Q: What does r2SCAN+D4 give for Td-WTe₂?
A: The spin moment at the W site is 0.00 μ_B.